| formula | symmetry | system | theory | remark | ω_max(Γ) [cm^-1] |
|---|---|---|---|---|---|
| K3SSc3Se2Te3 | Cm | uniaxial strain ε = +1.6% along [100] | DFT-r2SCAN | without LO-TO splitting | 270 |
| PSeTi | Immm | - | DFT-PBEsol | without LO-TO splitting | 400 |